At the HSE06 level, EuFrMo₂O₈ (space group P3̄m1, No. 164) shows a calculated energy band gap of 3.80 eV.
According to r2SCAN+rVV10, Ca₃Ce₂P₆Th (space group C2/m, No. 12) has a ⟨V_Bader⟩(Ca) of 14.0 Å³, a ⟨V_Bader⟩(Ce) of 19.6 Å³, a ⟨V_Bader⟩(Th) of 22.0 Å³ and a ⟨V_Bader⟩(P) of 32.4 Å³.
At the r2SCAN level, triiron silicide (Fe₃Si) (space group I4/mmm, No. 139) shows a total magnetic moment per atom of 1.85 Bohr magnetons per atom. Measurements on Fe3Si (D0_3, Fm-3m) find a saturation moment per atom of 1.27 μB (6.5 K, bulk, prepared at 800 C).
According to r2SCAN, B₆Ba₇O₁₈Pt (space group R3̄, No. 148) has an energy separation between the two highest valence bands of 0.00 eV.
According to r2SCAN+rVV10, Ba2AgAs3 (space group Fmmm) has a NN As–As separation of 2.50 Å, a shortest Ag–As bond length of 2.53 Å and a shortest Ba–As bond length of 3.25 Å.
According to r2SCAN, Ba₂InPd₃ (space group R3̄m, No. 166) has an electric field gradient (EFG) Vzz at barium nuclei of 4.39 ×10²¹ V/m², a ηQ(Ba) of 0.00, a Ba quadrupolar coupling magnitude of 25.0 MHz, a maximum barium nuclear quadrupole resonance (NQR) frequency of 12.5 MHz, an electric field gradient (EFG) Vzz at palladium nuclei of -8.20 ×10²¹ V/m² and a ηQ(Pd) of 0.43.
According to r2SCAN+rVV10, Li₃NpPb₂Se₆ (space group C2/m, No. 12) has a DOS at the Fermi level (SOC included) of 0.31 per eV per atom.
According to r2SCAN+rVV10, CuFr₅O₂Po (space group P4/mmm, No. 123) has a heat of formation of -1.11 eV per atom.
At the r2SCAN+rVV10 level, AgNaS₅ (space group P2/c, No. 13) shows a me* (5° from c*) of 0.36 m_e, an electron effective mass along the b axis of 0.84 m_e and a me* (5° from [100]) of 1.4 m_e.
According to r2SCAN+rVV10, BeCs₂Se₂ (space group Cmmm, No. 65) has an electron effective mass m* of 0.57 m_e.
At the r2SCAN+rVV10 level, C10H22O4 (space group P21/c) shows a compression modulus of 17 GPa.
According to r2SCAN+U, FeSc2VO6 (space group P1) has a compression modulus of 175 GPa.